formula & space group & system & method & remark & result \\
\hline
Co-Ag-Al compound CoAg$_{2}$Al$_{2}$ & No. 160 & - & r²SCAN & - & lattice parameter along the a axis 2.827 Å; unit cell dimension c 32.87 Å; volumetric mass density 7.197 g cm⁻³; average nearest-neighbor distance ⟨d$_{NN}$⟩ 2.661 Å; shortest interatomic distance 2.470 Å \\
cadmium arsenide CdAs$_{2}$ & No. 98 & Hf incorporated on the Cd sublattice, 1 out of 8 & r²SCAN & - & lattice parameter along the a axis 8.098 Å; unit cell dimension c 4.609 Å; mean dopant-site bond length (CN = 4) 2.650 Å; change in average atomic volume -0.943 % \\
Pb$_{7}$S$_{2}$Se$_{2}$Te$_{3}$ & No. 2 & - & r²SCAN & - & lattice parameter along the a axis 4.422 Å; lattice constant b 9.981 Å; unit cell dimension c 10.83 Å \\
ZrSnS$_{2}$Se$_{2}$ & No. 156 & As incorporated on the S sublattice (next to 3 Zr), 1 out of 8 & r2SCAN+D3(BJ) & - & lattice parameter along the a axis 3.746 Å; unit cell dimension c 11.84 Å; mean dopant-site bond length (CN = 3) 2.674 Å; change in average atomic volume -1.409 % \\
Ca$_{3}$BPO$_{3}$ & No. 194 & Se incorporated on the P sublattice, 1 out of 6 & r²SCAN & - & lattice parameter along the a axis 5.059 Å; unit cell dimension c 11.89 Å; mean dopant-site bond length (CN = 8) 3.190 Å; change in average atomic volume 0.468 % \\
Sr-Mg-Ga compound SrMg$_{6}$Ga$_{2}$ & No. 123 & In incorporated on the Mg sublattice (site 1 of 3), 1 out of 24 & r²SCAN & - & lattice parameter along the a axis 4.539 Å; unit cell dimension c 10.23 Å; mean dopant-site bond length (CN = 12) 3.184 Å; change in average atomic volume -0.306 % \\
NiS$_{6}$F$_{2}$ & No. 12 & - & rVV10 & not the ground state & lattice parameter along the a axis 8.408 Å; lattice constant b 10.81 Å; unit cell dimension c 3.535 Å; volumetric mass density 2.989 g cm⁻³; average nearest-neighbor distance ⟨d$_{NN}$⟩ 2.110 Å; interaxial angle β in the conventional cell 91.80 degrees \\
Sc-Pt-Pd-In compound ScPtPdIn & No. 216 & Tl incorporated on the In sublattice, 1 out of 8 & r²SCAN & - & lattice parameter along the a axis 6.545 Å; mean dopant-site bond length (CN = 8) 2.887 Å; change in average atomic volume 0.394 % \\